We ran r²SCAN on Mg4Ag3Sn in R-3m, #166 and found that its density is 5.79 g/cm³, its energy above competing phases is 45 meV/atom, its cohesive energy is 2.50 eV/atom and its states at Fermi level is 0.29 per eV per atom.
We ran r²SCAN on weberite-type Ag2MgGaF7 and found that its density is 5.19 g/cm³, its energy above competing phases is -3 meV/atom and its cohesive energy is 4.05 eV/atom.
When defect chalcopyrite CdAl2Te4 is calculated with r²SCAN+rVV10, the density is 4.97 g/cm³, the energy above competing phases is -26 meV/atom and the cohesive energy is 3.25 eV/atom. Measurements on it find a density of 5.1 g/cm³ (defect chalcopyrite, structure uncertain).
When Ca4Sb2Te in Fd-3m, #227 is calculated with r²SCAN+rVV10, the density is 3.17 g/cm³, the energy above competing phases is 181 meV/atom and the cohesive energy is 3.68 eV/atom.
We ran r²SCAN+rVV10 on ZrTi2O in Cmmm, #65 and found that its density is 5.74 g/cm³, its energy above competing phases is -30 meV/atom, its cohesive energy is 6.26 eV/atom and its states at Fermi level is 0.56 per eV per atom.
We ran r²SCAN+rVV10 on Nb5GaSn2 in I4/mcm, #140 and found that its density is 8.80 g/cm³, its energy above competing phases is -22 meV/atom, its cohesive energy is 5.82 eV/atom and its states at Fermi level is 0.56 per eV per atom.
We ran r²SCAN on Ca2Cu7Al3 in P2/m, #10 and found that its density is 5.34 g/cm³, its energy above competing phases is 5 meV/atom, its cohesive energy is 3.77 eV/atom and its states at Fermi level is 0.45 per eV per atom.
We ran r²SCAN on Na6ScNb3Si6O24 in P1, #1 and found that its density is 3.28 g/cm³, its energy above competing phases is 35 meV/atom and its cohesive energy is 6.00 eV/atom.
We ran r²SCAN+rVV10 on rock-salt yttrium phosphide and found that its density is 4.38 g/cm³, its cohesive energy is 5.83 eV/atom and its states at Fermi level is 0.077 per eV per atom. In experiments on it, the density is 4.388 g/cm³ (X-ray) and the cohesive energy is 1051 kJ/mol (heats of formation).
When MgZr2N in R-3m is calculated with PBEsol, the density is 5.20 g/cm³, the energy above competing phases is 62 meV/atom and the states at Fermi level is 0.89 per eV per atom.
When LuNi2Ge2 in I4/mmm, #139 is calculated with r²SCAN, the density is 9.43 g/cm³, the energy above competing phases is -27 meV/atom, the cohesive energy is 4.93 eV/atom and the states at Fermi level is 0.59 per eV per atom.
When face-centered cubic palladium (without spin polarization) is calculated with r²SCAN, the density is 11.84 g/cm³, the cohesive energy is 4.09 eV/atom and the states at Fermi level is 2.314 per eV per atom. Measurements on Pd (Fm-3m) find a density of 12 g/cm³ (near STP) and a cohesive energy of 90.1 kcal/mol (298 K).
When SiSeS in P21/c is calculated with r²SCAN+rVV10, the density is 3.08 g/cm³, the energy above competing phases is 5 meV/atom and the cohesive energy is 4.15 eV/atom. In the lab, SiSeS (phase not stated) shows a density of 2.63 g/cm³ (orthorhombic, shock-synthesised).
We ran r²SCAN on Ti2TaO6 in P42/mnm, #136 and found that its density is 6.26 g/cm³, its energy above competing phases is -5 meV/atom, its cohesive energy is 7.03 eV/atom and its states at Fermi level is 0.17 per eV per atom.
We ran r²SCAN on La4TaN5 in I4, #79 and found that its density is 7.96 g/cm³, its energy above competing phases is 29 meV/atom, its cohesive energy is 6.26 eV/atom and its states at Fermi level is 0.32 per eV per atom.
When orthorhombic germanium monosulfide (without spin polarization) is calculated with r²SCAN+rVV10, the density is 4.12 g/cm³ and the cohesive energy is 3.85 eV/atom. In the lab, GeS (Pnma) shows a cohesive energy of 715 kJ/mol (heats of formation). In the lab, GeS (orthorhombic, Pnma) shows a density of 4.24 g/cm³ (single crystal, calculated from X-ray cell).
When CaPt3Ge in P4/nmm, #129 is calculated with r²SCAN, the density is 12.58 g/cm³, the energy above competing phases is 35 meV/atom, the cohesive energy is 5.40 eV/atom and the states at Fermi level is 0.25 per eV per atom.
We ran r²SCAN+rVV10 on Na4HgSe3 in Cc, #9 and found that its density is 3.94 g/cm³, its energy above competing phases is 52 meV/atom and its cohesive energy is 2.64 eV/atom.
We ran r²SCAN on Na2Pt2As in C2/c, #15 and found that its density is 8.48 g/cm³, its energy above competing phases is 32 meV/atom, its cohesive energy is 3.83 eV/atom and its states at Fermi level is 0.13 per eV per atom.
When Zr3Nb2Ga3 in P63/mcm, #193 is calculated with r²SCAN, the density is 7.35 g/cm³, the cohesive energy is 5.38 eV/atom and the states at Fermi level is 0.454 per eV per atom.
When VMo2O6 in Pmn21, #31 is calculated with r²SCAN+U, the density is 5.69 g/cm³, the energy above competing phases is 11 meV/atom and the states at Fermi level is 0.04 per eV per atom.
We ran r²SCAN on ZrOsAl in Amm2, #38 and found that its density is 10.07 g/cm³, its energy above competing phases is 78 meV/atom, its cohesive energy is 6.37 eV/atom and its states at Fermi level is 0.89 per eV per atom.
We ran r²SCAN on Ca12PdV7O32 in P1, #1 and found that its density is 3.69 g/cm³, its energy above competing phases is 31 meV/atom and its cohesive energy is 5.83 eV/atom.
We ran r²SCAN+rVV10 on Hg7Cd24GaSe32 in P-43m, #215 and found that its density is 6.10 g/cm³, its energy above competing phases is 20 meV/atom, its cohesive energy is 2.57 eV/atom and its states at Fermi level is 0.04 per eV per atom.
We ran r²SCAN+rVV10 on BiNbO4 in Pnna and found that its density is 7.35 g/cm³, its energy above competing phases is -35 meV/atom and its cohesive energy is 5.78 eV/atom. Measurements on BiNbO4 (phase not stated) find a density of 7.297 g/cm³ (from XRD lattice parameters).
When MgIr2P2 in P3221, #154 is calculated with r²SCAN, the density is 9.23 g/cm³, the energy above competing phases is 147 meV/atom and the cohesive energy is 5.12 eV/atom.
We ran r²SCAN on Bi7Ta3O18 in C2/m, #12 and found that its density is 9.33 g/cm³, its energy above competing phases is 4 meV/atom and its cohesive energy is 5.27 eV/atom. As measured, Bi7Ta3O18 (phase not stated) has a density of 9.395 g/cm³ (from XRD lattice parameters).
We ran r²SCAN+rVV10 on bismuth indate (BiInO3) in R3c, #161 and found that its density is 8.67 g/cm³, its energy above competing phases is 25 meV/atom and its cohesive energy is 4.32 eV/atom.
We ran r²SCAN on U2NiC2 in I4/mmm, #139 and found that its density is 12.73 g/cm³, its energy above competing phases is -11 meV/atom, its cohesive energy is 6.45 eV/atom and its states at Fermi level is 0.48 per eV per atom.
We ran LDA on Zr2AsTe2 in R-3m, #166 and found that its density is 7.02 g/cm³, its energy above competing phases is -27 meV/atom and its states at Fermi level is 0.40 per eV per atom.
When BaRhAs in P213, #198 is calculated with r²SCAN+rVV10, the density is 7.09 g/cm³, the energy above competing phases is -70 meV/atom, the cohesive energy is 4.73 eV/atom and the states at Fermi level is 0.26 per eV per atom.
We ran r²SCAN on LaYSe3 in Pnma, #62 and found that its density is 5.81 g/cm³, its energy above competing phases is 10 meV/atom and its cohesive energy is 5.40 eV/atom.